Calculated properties

According to r²SCANh, Sr2SnO4 (space group Cmce) has a cell volume per atom of 14.7 Å3/atom.
According to HSE06, tetragonal NaCu$_3$S$_2$ (space group I$\bar{4}$2d) has a calculated band gap of 2.13 eV.
At the r2SCAN level, TaFeSn (space group F-43m) shows a cell volume per atom of 18.1 Å3/atom.
At the r2SCAN level, SeO2 (space group Pbcm) shows a G of 16 GPa and a tensile modulus of 38 GPa.
According to r²SCAN+rVV10, the (1 $\bar{1}$ 0) face of triclinic EuMgHg$_{10}$Se$_4$S$_8$ (space group P1) has a surface formation energy of 0.43 J/m².
According to HSE06, orthorhombic K$_3$SeF (space group Pnma) has a magnetic moment per atom of 0.00 μ_B/atom.
According to r²SCAN+rVV10, hexagonal Ho$_3$Er$_3$Ta$_4$B$_{20}$ (space group P6/mmm) has a G of 222 GPa and a tensile modulus of 504 GPa.
According to r²SCAN+rVV10, orthorhombic Nb$_3$F$_7$ (space group Cmce) has a density of 4.79 g cm⁻³, a formation energy with respect to competing phases of 25 meV/atom and an E$_{coh}$ of 5.61 eV per atom.
At the PBEsol level, orthorhombic Li$_4$Ta$_3$Mo$_4$Re$_3$N$_{16}$ (space group Amm2) shows a density of 9.83 g cm⁻³ and a formation energy with respect to competing phases of -45 meV/atom.
According to r²SCAN, from the Fermi surface, PrRu2Si2 (space group I4/mmm) has an average Drude plasma frequency of 4.69 eV.
At the the study of doping limits (r²SCAN, against HSE06's band edges) level, orthorhombic RhTaO$_4$ (space group Pnc2) shows a p-type doping limit relative to the valence band maximum of 0.61 eV, an n-type pinning energy below the CBM of 1.27 eV and a lower of the n-type and p-type doping limits of 0.61 eV.
According to r²SCAN+rVV10, triclinic Hg$_4$Cd$_{30}$Te (space group P1) has a calculated band gap of 0.00 eV.
According to r2SCAN, the (01$\bar{1}$5) face of rhombohedral Ga$_4$Ti$_7$O$_{16}$ (space group R$\bar{3}$m) has a surface formation energy of 0.56 J/m².
At the RPBE level, the (1 1 0) face of tetragonal Li$_8$Ga (space group I4/mmm) shows a N adsorption energy (RPBE) of -0.77 eV.
According to r2SCAN, monoclinic Li$_{29}$Mg$_2$O(CN$_2$)$_{15}$(NH$_2$) (space group Cm) has a hole self-trapping energy of 0.85 eV and a single-particle level of the hole polaron measured from the VBM of 2.12 eV.
At the r2SCAN level, the (211) surface of Ba12PbZn12ZrS28 (space group I4/m) (remark: perhaps lowered by a distortion) shows a surface formation energy of 0.55 J/m².